hexagonal GaN, antimony dopant on a nitrogen site, charge +1, spin 1/2, about C1 symmetry, nucleus: Ga with 3 N at 1.92 to 1.94 Å and 1 Sb at 2.41 Å, 2.41 Å from the atom with the most spin / DD-PBE0 on HSE06 geometries (remark: the isotropic part lacks core polarization) / A_iso(⁶⁹Ga): -37.5 MHz / ⁶⁹Ga anisotropic hyperfine parameter b (A∥ = a + 2b): 5.95 MHz
monoclinic Ga2O3, complex formed by a fluorine dopant on an oxygen site and a vacant gallium site, charge -1, spin 1/2, on the Ga site with 4 O at a mean 1.84 Å and the O site with 3 Ga at a mean 1.91 Å, about Cs symmetry, nucleus: Ga with 4 O at 1.83 to 1.87 Å, 3.23 Å from the atom with the most spin, mean of 2 alike / r2SCAN on HSE06 geometries (remark: the isotropic part lacks core polarization; in a test radical the isotropic part was over 25% off the all-electron value) / A_iso(⁶⁹Ga): -3.38 MHz / ⁶⁹Ga anisotropic hyperfine parameter b (A∥ = a + 2b): 0.41 MHz